Simulation summary

Compound & Space group & Case & Theory & Remark & Result \\
\hline
decomposition of adsorbed C5H5 to adsorbed cyclo[CCHCHCHCH] and adsorbed H over Al/Ni-terminated NiAl(110) & - & - & harmonic transition-state theory on optB88-vdW//rev-vdW-DF2 & the same calculation in rev-vdW-DF2 missed its lab check on barriers; the barrier may be too low, as DFT didn't follow the whole path & lg(k_fwd/s⁻¹) at 200 °C 5.0; lg(k_fwd/s⁻¹) at 300 °C 6.7; lg(k_fwd/s⁻¹) at 400 °C 7.9; log10(k_rev/s⁻¹) at 300 °C, per site at unit coverages 7.9 \\
Si substituting for Mo at the coincidence interface of tetragonal MoSi2(110) with N-terminated wurtzite AlN(000-1) & - & antisite areal density 1/0.71 nm⁻², 4:9 coincidence-site supercell, twisted by 0.1°, with -2.8% and -3.1% strain on AlN & GGA-PBEsol & the same calculation in r2SCAN missed its lab check; an idealized interface, with no sites tried inside the AlN; the conductor would break within itself first; the fracture surfaces are metastable & Rice–Wang ΔW_sep per antisite atom, antisite on the MoSi2 fracture surface (negative = embrittling) -2.00 eV \\
bare TiN(100) slab & - & reaction RuO4 → RuO3* + O* at a full inhibitor layer of pyridine (bound by pyridine → C5H4N* + ½ H2; 4.5 per nm²), surface cell area 1.78 nm², p = 10 Pa & transition-state theory on optB88-vdW//r2SCAN+rVV10 & not checked against measurements; from a constrained structure, not a true saddle; its electronic state is in doubt; with estimated vibrations & log10 of the reactive sticking coefficient at 250 °C 0.0 \\
beta-Si3N4 & - & complex of a N vacancy defect and Ge on the Si site, N site with 3 Si ligands, mean bond length 1.74 Å, net spin moment 0 μB when the charge is -1 and 1 μB when it is -2, metastable geometry at charge -1 & HSE & - & (-1/-2) double acceptor level above the valence band 4.70 eV; (-1/-2) double acceptor level below the conduction band 1.06 eV \\
dissociative (e,2e) ionization of gas-phase InCl3(PH3) to PH3⁺ and neutral InCl3 & - & - & PBE0-D3(BJ)//ωB97X-D3(BJ) & not checked against measurements & 0 K thermochemical limit for the reaction 10.46 eV \\
ZrSi2-type LuGe2 & - & r2SCAN-relaxed structure, c < a < b & HSE06 + Boltzmann transport with a constant mean free path & the same calculation in r2SCAN missed its lab check; so anisotropic that a polycrystal's value can lie far from the mean & effective carrier density derived from the magnitude of the averaged Hall coefficient at 295 K 2.15 ×10²² cm⁻³; μH/λ at 295 K (mean free path λ in nm) 2.24 cm²/(V s) \\
CNH2* on the N-terminated ε-TaN(10-11) surface & - & - & rev-vdW-DF2 & - & nearest surface Ta distance from adsorbate C 2.12 Å; nearest surface Ta distance from adsorbate N 2.31 Å; C-N bond length of the adsorbed species 1.44 Å; longest N–H bond in the adsorbed species 1.03 Å \\
Au vacancy on the Al/Au-terminated (10-1) surface of P21/m AuAl & - & ideal bulk cut, most stable termination, unit cell with β = 92° & RPBE + transition-state theory with r2SCAN vibrations & the same calculation in r2SCAN missed its lab check on pure metals' adatoms; a lower path may exist; this ideal face wouldn't be stable in equilibrium & log10 of the defect diffusivity along [010] in cm²/s at 300 °C -5.2; base-10 logarithm of the surface mass-transport coefficient δD in cm³ s⁻¹ in the [010] direction at 100 °C, stoichiometric material -23.4; base-10 logarithm of the surface mass-transport coefficient δD in cm³ s⁻¹ in the [010] direction at 300 °C, stoichiometric material -19.0; base-10 logarithm of the surface mass-transport coefficient δD in cm³ s⁻¹ in the [010] direction at 400 °C, stoichiometric material -17.7 \\
TiO2:Ta (anatase, 4 Ta in place of Ti plus 1 vacant Ti site per 12 f.u.) & - & lowest in energy of the arrangements tried, cell shape and volume relaxed, space group P1, parent anatase cell axes with a ≤ b & PBEsol on r2SCAN+rVV10 geometries & not checked against measurements & ⟨Z*aa⟩ of O -3.02 e; bb component of the Born effective charge tensor averaged over O sites -3.03 e; average Born effective charge of O along the c axis -2.66 e \\
Hf-alloyed SrTiO3 perovskite with 1 Hf on the Ti sublattice per 4 formula units & - & biaxially strained (001) film, ε = +1%, space group P1 & r2SCAN+rVV10 & not checked against measurements; for one orientation of the dopants & deformation energy vs. the unstressed lattice 18.6 meV per formula unit; in-plane stress (σxx + σyy)/2 (tensile positive) 3.0 GPa \\
diamond cubic Si & Fd-3m & vacancy of Si next to interstitial O, net spin 1 μB at charge +1 and 0 μB at charge 0 & HISS & - & generalized coordinate change ΔQ, charge states +1/0 5.41 amu^½ Å; maximum atomic displacement between charge states +1 and 0 0.68 Å \\
H interstitial near the amorphous Al2O3/amorphous InGa3Zn2O8 interface & - & 0.6 Å from interface 1 in a-Al2O3, bonded to 1 O for q = +1 and to 2 O for q = -1 & HSE & one site in one model; the H stays a proton, with its electrons on the stack's own atoms & M_tot (spin) for charge state -1 0.00 Bohr magnetons; minimum bond length at the H atom (H–O bond), charge state -1 1.056 Å; IAO partial charge on H (charge state -1) 0.36 e \\
Mo(NtBu)2(NMe2)2 adsorbed on amorphous SiO2 with 4.1 OH per nm² & - & intact molecule, surface coverage 0.34 nm^-2 & r2SCAN+rVV10 & this method missed its lab check; one small patch, and a learned potential made the glass; the surface is metastable, as it has a lower form; at best metastable, as a reacted form is lower in r2SCAN+rVV10 & adsorption energy E_ads (negative = exothermic) -1.36 eV \\
CoSi & P213 & Si_Co-V_Co pair & RPBE & the same calculation in r2SCAN missed its lab check on diffusion in compounds & migration energy barrier 3.02 eV; sum of defect formation energy and migration barrier, stoichiometric crystal at 300 °C 7.77 eV \\
interstitial molecular N2 in amorphous indium gallium oxide (In:Ga = 2:1) & - & cavity-adjacent site, molecular η¹-N2 when q = 0, terminal N not metal-coordinated, bound N at r(In–N) = 2.35 Å, EC − EF = 0, relative to N2(g) & DD-PBE0 & a learned potential made the glass; not checked against measurements; without dispersion; one site in one model & energy required to form the defect in charge state 0 1.45 eV \\
(110) surface of niobium carrying 3.3 F per nm² on the terrace & - & etch step *NbF3 + *F → NbF4(g) (the Nb is an adatom, and takes F from the terrace), cell area 1.23 nm² & rev-vdW-DF2//r2SCAN+rVV10 & not checked against measurements; the open-shell product is less sure; the product is barely a minimum & desorption energy of the product molecule 2.77 eV \\